Pd4GeSi (space group P-6m2, #187) (at p = 3 GPa) was studied in SCAN, where its calculated band gap equals 0.00 eV.
Within PET-OMat-S (machine-learned potential), Sn2ZnMgO6 (space group R3, #146) (+2% equibiaxial strain in (0001), other strain components zero) is found to have an energy relative to the unstrained cell of 10.88 meV/atom and a mean in-plane stress, positive in tension of 7.045 GPa.
Within r2SCAN+SOC, HfZr3O8 (space group P4/mmm, #123) (at p = 4.5 GPa) is found to have a hole mass (harmonic mean over directions) of 0.718 m_e.
Ti3HfSi4 (space group Pm, #6) was studied in r2SCAN, where its shortest distance from Ti to its first shell of neighbours equals 2.564 Å and its longest distance from Ti to its first shell of neighbours equals 2.825 Å.
Within PBE, orthorhombic MgSiN2 (space group Pna21, #33) (+2% [100] uniaxial strain) is found to have a hole mass (harmonic mean over directions) of 1.436 m_e, an energy relative to the unstrained cell of 3.210 meV/atom and a uniaxial stress, positive in tension of 4.888 GPa.
Within PBEsol, Zr4Nb2CN5 (space group Pm) (+2% biaxial strain in the (100) plane) is found to have a volume of 11.7 Å³ per atom.
Within PBE, AlInO3 (space group R3c, #161) (+1.5% equibiaxial strain in (0001)) (remark: doubtful) is found to have a hole mass (harmonic mean over directions) of 3.613 m_e.
Within PBE, TiHfN2O (space group Cm, #8) ([100]–[010] shear strain: +1.12%) is found to have a calculated smallest direct gap of 1.764 eV.